Calculated properties

surface reaction cyclo[CCCHCHCHCH](ads) → cyclo[CCCCHCHCH](ads) + H(ads) on Ir(111) | rev-vdW-DF2 (remark: this method missed its lab check) | reaction barrier measured from the adsorbed reactant 1.10 eV
3R-molybdenum disulfide, point defect Niᵢ | DFT-HSE06 (remark: a lower state may be missing; this method missed its lab check on levels) | zero-phonon line (ZPL) for electron capture at q = +1 0.82 eV | structural relaxation energy after a defect of charge +1 captures an electron 0.16 eV | avg. phonon energy (e⁻ capture at q = +1) 39 meV | Huang–Rhys factor S (lower bound, electron capture, q = +1) 4.1 | configuration-coordinate crossing-point barrier for electron capture by the +1 charge state 0.69 eV | emission maximum assuming radiative electron capture by a center of charge +1 0.66 eV
SiH₃N(C(CH₃)(NCH₃))(CH₃) on the Ni-terminated δ-Ni₂Si(100) surface (b < a < c) | optB88-vdW//rev-vdW-DF2 (remark: the same calculation in rev-vdW-DF2 missed its lab check on binding energies; some starts fell apart, so it may be short-lived) | harmonic free energy of adsorption at 10 Pa and 200 °C -1.21 eV | harmonic free energy of adsorption at 10 Pa and 300 °C -0.90 eV | harmonic free energy of adsorption at 10 Pa and 400 °C -0.58 eV
trivalent germanium bonded to three other Ge atoms near the Ge(001)/GeO₂ interface (nitrided GeO₂), 0.9 Å into the Ge from interface 2, total charge 0, reaction: Ge• + H2 → Ge-H + H | DFT-r2SCAN (remark: one path at one site in one model; the released atom ends up bonded, not free; only H's modes are counted; not checked against measurements) | ΔZPE of the forward barrier for H -0.152 eV | zero-point energy of the transition state minus that of the reactant state, with deuterium -0.108 eV | ΔZPE‡_rev (H) -0.186 eV | change in reverse barrier height due to zero-point energy, D case -0.132 eV | ZPE correction to the reaction energy (H) 0.034 eV | ZPE correction to the reaction energy (D) 0.024 eV
gaseous MgMe2, name: dimethylmagnesium | B2GP-PLYP-D3(BJ)//ωB97X-D3(BJ) (remark: not checked against measurements) | ionization energy without geometry relaxation 8.65 eV | AIE 8.22 eV
non-crystalline In–Ga–Zn oxide with [In]:[Ga]:[Zn] = 4:2:3, O atom (bonded to 1 In, 1 Ga and 1 Zn; 3.31 Å from the defect) at interstitial H (charge -1; as a hydroxyl; nearest metals Zn at 2.3 Å, Ga at 2.5 Å, Zn at 2.6 Å, In at 2.8 Å and Zn at 2.9 Å) | DFT-r2SCAN (remark: such values missed their lab check; a learned potential made the glass; it may ionize in a larger cell; metals trap two of the electrons, and in HSE06 such forms are almost never as stable as charge +1; includes a lasting rearrangement of the glass) | ¹⁷O quadrupolar coupling constant C_Q 4.89 MHz | asymmetry parameter η of the electric field gradient tensor 0.77
Mo substituting for Al at the Σ5 (210)[001] symmetric tilt grain boundary in L1_2-Al₃Sc, 1 solute atom per 1.12 nm² | DFT-r2SCAN (remark: not checked against measurements) | minimum segregation energy over all sites, relative to a substitutional site in bulk Al₃Sc (negative if bound) -0.85 eV
amorphous SiO₂ film surface with an areal OH density of 4.1/nm², CF3C2H4SH adsorbed, cell footprint 1.45 nm² | r2SCAN+rVV10 (remark: one patch of a glass that a learned potential made; the slab has a lower form) | d_min(S_molecule–H_surface) 2.38 Å | d_min(F_molecule–H_surface) 2.13 Å | Q_Bader(adsorbate) 0.02 e
Sn on the Mo site at the (112)[1-10] symmetric tilt grain boundary in C11b MoSi₂, 1 solute atom per 0.82 nm² | DFT-PBEsol (remark: not checked against measurements) | minimum segregation energy over all sites, relative to a substitutional site in bulk MoSi₂ (negative if bound) -2.73 eV
gas-phase reaction e + GaHBr₂ → GaBr₂ + H⁺ + 2e | B2GP-PLYP-D3(BJ)//ωB97X-D3(BJ) (remark: not checked against measurements) | thermodynamic energy threshold E_thr at 0 K 16.67 eV
reaction Al(CH3CH(CH2)CH3)3I* → Al(CH3CH(CH2)CH3)2I* + CH3CH(CH2)CH3* on Al-terminated θ-CuAl2(001) | harmonic transition-state theory on rev-vdW-DF2 (remark: this method missed its lab check on barriers; only an estimate, as no saddle converged) | log10 of the rate constant of the forward reaction in s⁻¹ at 200 °C 9.1 | log10 of the rate constant of the forward reaction in s⁻¹ at 300 °C 9.8 | log10 of the rate constant of the forward reaction in s⁻¹ at 400 °C 10.3 | common logarithm of the rate constant of the back reaction in s⁻¹ per site, at 300 °C and unit coverages 4.9
Ru (P63/mmc), Te on Ru's site at the I2 stacking fault on (0001) | RPBE on r2SCAN geometries (remark: not checked against measurements; the reference site may not be converged) | ΔE_seg (site adjacent to the fault plane, nearest position, negative = segregation favored) -0.829 eV